Computed values

r2SCAN predicts that monoclinic MoTi$_2$HfN$_2$ (C2) has a N(E) within ~0.4 eV of E$_F$ of 0.563 states/eV per atom.
r2SCAN gives a neutral zirconium vacancy (Vac$_\text{Zr}$) in C15 V$_2$Zr (24-atom simulation cell) a N(E) within ~0.4 eV of E$_F$ of 1.378 states/eV per atom.
r2SCAN predicts that a neutral oxygen interstitial (O$_\text{i}$) in rock-salt TiN (32-atom simulation cell) (remark: doubtful: the k-mesh, or the interpolation on it, may be too coarse) has a N(E) within ~0.4 eV of E$_F$ of 0.403 states/eV per atom.
rVV10 predicts that trigonal Al$_3$Cu$_2$ (P$\bar{3}$m1) has a N(E) within ~0.4 eV of E$_F$ of 0.275 states/eV per atom.
PBEsol predicts that Hf3CN2 (P-3m1) has a N(E) within ~0.4 eV of E$_F$ of 0.248 states/eV per atom.
r2SCAN gives a neutral oxygen interstitial (O$_\text{i}$) in monoclinic Ti$_4$GeSi$_7$ (C2) (24-atom simulation cell) a N(E) within ~0.4 eV of E$_F$ of 0.337 states/eV per atom.
PBE gives a bismuth substitutional on selenium (Bi$_\text{Se}$) (site 3 of 4) in triclinic MoTaSe$_2$Te$_2$ (P1) (1/8 substitution) a N(E) within ~0.4 eV of E$_F$ of 0.536 states/eV per atom.
LDA predicts that a boron substitutional on silicon (B$_\text{Si}$) (next to 3 Ge and 1 Si) in rhombohedral Sn$_4$GeSi$_3$ (R3m) (+1% (0001) epitaxial strain, dopant fraction 1/12) has a N(E) within ~0.4 eV of E$_F$ of 0.162 states/eV per atom.
r²SCAN+D3(BJ) gives an arsenic substitutional on selenium (As$_\text{Se}$) (site 1 of 4) in orthorhombic ReMoW$_2$Se$_8$ (Pmm2) (1/16 substitution) a N(E) within ~0.4 eV of E$_F$ of 0.308 states/eV per atom.
PBEsol gives hexagonal AlGaTi$_4$C$_2$ (P$\bar{6}$m2) a N(E) within ~0.4 eV of E$_F$ of 0.390 states/eV per atom.
vdW-DF-cx gives trigonal Ag$_2$Li (P$\bar{3}$m1) a N(E) within ~0.4 eV of E$_F$ of 0.276 states/eV per atom.
PBEsol gives a tungsten substitutional on tantalum (W$_\text{Ta}$) (6-fold site) in AlTa$_3$C$_2$ MAX phase (1/24 substitution) a N(E) within ~0.4 eV of E$_F$ of 0.216 states/eV per atom.
PBEsol gives Zn substituting for Ag (site 4 of 5) in Li3Ag5 (P3m1) (20% Zn) a N(E) within ~0.4 eV of E$_F$ of 0.323 states/eV per atom.
r2SCAN gives Ge5Sn3 (Pm) a N(E) within ~0.4 eV of E$_F$ of 0.060 states/eV per atom.
r2SCAN gives a silicon substitutional on arsenic (Si$_\text{As}$) in tetragonal RhLaAs (I4$_1$md) (Si doping level: 10%) a N(E) within ~0.4 eV of E$_F$ of 0.548 states/eV per atom.
r2SCAN predicts that trigonal Si$_2$GeSn (P3m1) has a N(E) within ~0.4 eV of E$_F$ of 0.046 states/eV per atom.
PBE+SOC predicts that W substituting for Mo (site 2 of 2) in MoN (P63/mmc) (25% W) has a N(E) within ~0.4 eV of E$_F$ of 0.406 states/eV per atom.
PBE gives an indium substitutional on silicon (In$_\text{Si}$) (site 4 of 7) in monoclinic W$_4$GeSi$_7$ (Pm) (In doping level: 7.14%) a N(E) within ~0.4 eV of E$_F$ of 0.206 states/eV per atom.
PBE gives neutral antisite zirconium on the hafnium sublattice (Zr$_\text{Hf}$) (site 2 of 2) in rhombohedral ZrHf$_4$C$_5$ (R$\bar{3}$m) (30-atom simulation cell) a N(E) within ~0.4 eV of E$_F$ of 0.148 states/eV per atom.
r2SCAN gives hexagonal Co$_3$Ti$_3$GeSi$_2$ (P$\bar{6}$2m) a N(E) within ~0.4 eV of E$_F$ of 0.655 states/eV per atom.
PBE gives trigonal Hg$_3$CaSr$_2$ (P$\bar{3}$m1) a N(E) within ~0.4 eV of E$_F$ of 0.640 states/eV per atom.
PBE gives Ga substituting for Pb (site 2 of 2) in Pb2Ge5Si5 (P3m1) (1 in 6) a N(E) within ~0.4 eV of E$_F$ of 0.090 states/eV per atom.
SCAN gives neutral antisite niobium on the iridium sublattice (Nb$_\text{Ir}$) in A15 IrNb$_3$ (32-atom simulation cell) a N(E) within ~0.4 eV of E$_F$ of 0.681 states/eV per atom.
PBEsol gives a nitrogen substitutional on boron (N$_\text{B}$) (site 3 of 3) in orthorhombic Ta$_5$B$_6$ (Cmmm) (N doping level: 16.7%) a N(E) within ~0.4 eV of E$_F$ of 0.266 states/eV per atom.